Formula  Space group  Method  Magnetization M [Bohr magnetons per atom]
TiI2F2  Immm  r2SCAN+D4  0.0